Calculated properties

Formula & Symmetry & System & Functional & Remark & Result \\
\hline
ScPdSi & Pnma & r2SCAN cell and atomic positions, with c > a > b & LAK & - & ρλ along the a axis at constant λ 30.0 ×10⁻¹⁶ Ω m²; (ρ₀λ)_b, constant mean free path 9.90 ×10⁻¹⁶ Ω m²; ρ₀λ product along c (constant mean free path approximation) 29.7 ×10⁻¹⁶ Ω m²; ρ_0λ from the directionally averaged conductivity in the constant-mean-free-path approximation 17.9 ×10⁻¹⁶ Ω m² \\
BPSG (Si28B6P4O75 model, Si:B:P = 14:3:2) & - & one H2 molecule & transition-state theory on PBE0-D3(BJ) on r2SCAN+rVV10 geometries & not checked against measurements; the glass is a bond-switching model; uncertain by an order of magnitude or more; a real film may be far more permeable; in some cells one of the path's saddles is unconfirmed, so the barrier may be too low & log10 of the permeability coefficient in mol/(m·s·Pa) at infinite dilution and 25 °C, median over 5 simulation cells -18.1; log10 of the permeability coefficient in mol/(m·s·Pa) at infinite dilution and 200 °C, median over 5 simulation cells -16.1; log10 of the permeability coefficient in mol/(m·s·Pa) at infinite dilution and 400 °C, median over 5 simulation cells -15.0; log10 of the permeability coefficient in mol/(m·s·Pa) at infinite dilution and 900 °C, median over 5 simulation cells -13.9 \\
ZrO2/SiO2 (IL)/Si(001) & - & mean line of the regular O atoms inside the amorphous ZrO2 in a stack & r2SCAN ΔSCF on HSE06 geometries & one small model of the interface; includes this model's interface dipole & Si-VBM-referenced O 1s binding energy E_b with single-line calibration to experiment 530.66 eV \\
reactant complex of the gas-phase reaction Hf(CH3O)(MeCp)2(CH3) + SiH3NHSiH3 → Hf(N(SiH3)2)(CH3O)(MeCp)2 + CH4 & - & singlet; second reactant: a molecular model of an imide bridge; surface modeled: silicon nitride & PW6B95-D3(BJ)//ωB97X-D3(BJ) & not checked against measurements & enthalpy relative to the separated reactants at 298 K -32.3 kJ mol⁻¹ \\
reaction TaHF4(g) → TaHF3(g) + F(g) & - & - & B2GP-PLYP-D3(BJ)//ωB97X-D3(BJ) & not checked against measurements & bond dissociation energy D_0 6.08 eV \\
N vacancy close to the Si(001)/Si4O5N2 interface & - & 2.1 Å from interface 1 in a-Si4O5N2, coordinated by 3 Si & HSE06 & one site in one model; the defect moves or rebonds away from this site; includes a wider rearrangement of the stack; not converged with the cell's size; this method missed its lab check & effective correlation energy U for defect charge q = 0 0.26 eV \\
initially clean Rh(100) after adsorption of 10.5 O atoms per nm² & - & 1.15 nm² surface cell & r2SCAN+rVV10 & a rebuilt layer, which a real surface needn't reach; from a provisional projection; its electronic state is in doubt & mean ICOHP per O-Rh bond, added O with 3 Rh neighbors -3.26 eV; ⟨ICOBI⟩(O–Rh), added O, CN_Rh = 3 0.45 \\
tBuNH2 adsorbed on bare Cu(111) & - & non-dissociative adsorption, θ = 1.14 nm⁻² & vdW-DF2 & the same calculation in r2SCAN+rVV10 missed its lab check & ΔE_ads (negative means binding) -0.67 eV \\
NO overlayer on tetragonal MoSi2(110) (mixed Mo/Si termination) & - & surface cell area 1.25 nm² & rev-vdW-DF2 & at best metastable in rev-vdW-DF2; lies above a mixture of thinner and denser layers in rev-vdW-DF2 & φ (coverage 11.2 nm⁻²) 5.78 eV; mean Bader partial charge summed over each adsorbate, at 11.2 adsorbates per square nanometer -0.71 e \\
Ir(acac)(CO)2 adsorbed on Ir(111) precovered with 6.2 CH3 per nm² & - & 1.61 nm² cell, acac: acetylacetonate & rev-vdW-DF2 & this method missed its lab check on clean surfaces & binding energy to the surface (negative if bound) -1.70 eV; shift in adsorption energy vs. the clean surface (positive if weaker) 1.28 eV \\
gas-phase reaction SiH3(NsBu2) + NH3 → SiH2(NH2)(NsBu2) + H2 & - & - & ωB97M-V//PBE0-D3(BJ) & - & reaction enthalpy ΔH_r at T = 298 K -54.8 kJ mol⁻¹; Gibbs free energy of reaction at 298 K and 1 bar -41 kJ mol⁻¹; Gibbs free energy of reaction at 500 K and 1 bar -34 kJ mol⁻¹; Gibbs free energy of reaction at 700 K and 1 bar -28 kJ mol⁻¹ \\
freestanding (11-20)-oriented film of wurtzite ZnO (P63mc, 10 cation layers thick) & - & oxygen replaced with nitrogen on both faces, 1 × (3 out, 2 in) per face per 29 Å² cell & one-shot HSE06 on r2SCAN+rVV10 orbitals and geometries & not checked against measurements; the k-mesh can miss a band edge & E_vac − E_CBM(bulk) averaged over both faces 3.93 eV \\
pristine am-InGaZnO4 surface & - & C atom (in C2H5; bonded to 2 H and C, and to Ga of the surface) of reacted GaEt3 (split into C4H10Ga (on O) and C2H5 (on Ga)), coverage = 0.86/nm2 & PBEsol ΔSCF on r2SCAN+rVV10 geometries & its lab check passed, but had no case like this; one small patch, and a learned potential made the glass; other products may be lower & C 1s BE (vs. E_vac of the adsorbate-free surface, one-point calibration to experiment) 289.47 eV \\
initially bare Ag(100), after adsorbing 18.1 Cl per nm² & - & reaction 1/2 Cl2(g) → Cl(surface), 1.33 nm² cell & r2SCAN+rVV10 & this method missed its lab check; a rebuilt layer, which a real surface needn't reach & cumulative average reaction energy up to this coverage, starting from zero -1.51 eV; average reaction energy from 12.0 per nm² to this coverage -1.22 eV \\
Si & - & N–vacancy complex (NSi–VSi), charge +1, C3v symmetry, local vibrational mode: the only one, 2-fold degenerate & HSE06 at r2SCAN's lattice & - & harmonic mode frequency ω (64-site supercell, Brillouin zone sampled at one point) 683 cm^-1 \\
a single Pt adatom on Ru(0001), with a quarter layer of O in hcp hollows (2×2) & - & unreacted with the surface & r2SCAN+rVV10 & this method missed its lab check; the slab's magnetism may be an artefact & energy released on adsorbing a free atom from vacuum (positive if exothermic) 4.89 eV \\
electron-induced heterolysis of gas-phase Ni(C2H4) into the Ni anion and the C2H4 cation & - & - & PBE0-D3(BJ)//ωB97X-D3(BJ) & not checked against measurements & thermochemical threshold at 0 K 10.24 eV \\
HfZrO4 & Pc & La–H complex (La_{Hf}–H_{i}), ordered alloy, ground-state structure in each charge state & r²SCAN & not checked against measurements & Ω_rel for q = -2 with E_F at the valence-band maximum 16.6 Å³; defect relaxation volume in charge state -2 at E_F = E_CBM 12.5 Å³; formation energy shift per percent of tensile biaxial (001) strain, q = -2, at E_F = E_V -209 meV/%; dE_f/dε (uniaxial stress ∥ [100], tensile ε > 0, q = -2, E_F = E_VBM) -32 meV/% \\
the reaction CH3NCH2* → CH2NCH2* + H* on Si-terminated PtSi(011) (axes b < a < c) & - & - & rev-vdW-DF2 & the barrier may be too low, as DFT didn't follow the whole path & breaking C-H bond distance at the TS 1.98 Å; imaginary frequency of the transition state (magnitude, rigid slab) 102 cm^-1; net Bader charge on the adsorbate in the activated complex -0.94 e; ZPE(TS) − ZPE(reactant state) -0.14 eV \\
clean molybdenum (110) surface & - & reaction Hf(NEtMe)4 → C12H31HfN4* + H* (by C-H scission; Hf(NEtMe)4 = tetrakis(ethylmethylamido)hafnium), 1.12 nm² supercell & RPBE//r2SCAN+rVV10 & not checked against measurements & reaction energy before product desorption, relative to the separated reactants 0.08 eV \\
gas-phase reaction ZnMe(OtBu) → ZnMe + OtBu & - & - & CCSD(T)//PBE0-D3(BJ) & not checked against measurements & DH_298 (bond dissociation enthalpy) 396.5 kJ mol⁻¹ \\
β-Si3N4 & - & B–C complex (BSi–CN), lowest-energy structure taken separately for each charge & HSE06 & not checked against measurements & Ω_rel for q = +1 with E_F at the valence-band maximum -2.4 Å³; defect relaxation volume in charge state +1 at E_F = E_CBM -0.2 Å³ \\
the gas-phase dissociation BHFCl⁻ → BHF + Cl⁻ & - & - & ωB97M-V//ωB97X-D3(BJ) & not checked against measurements; the ion is at best metastable & reaction energy for dissociation at 0 K 1.47 eV \\
interstitial H near the interface of amorphous HfO2 on amorphous In2O3 & - & 5.4 Å into the amorphous HfO2 from interface 2, bonded to 1 O at charge +1, bonded to 2 Hf at charge -1 & TASK & one site in one model; the same calculation in HSE06 missed its lab check & effective correlation energy U for defect charge q = 0 -4.12 eV \\